formula  system  method  remark  substitution energy (Mg taken from solid Mg, Si returned to solid Si) [eV]
substitutional Mg at a top-layer Si site of the Si-terminated IrSi(011) surface  indexed with b < a < c  BEEF-vdW on rescaled rev-vdW-DF2 geometries  the same calculation in rev-vdW-DF2 missed its lab check on pure metals  0.33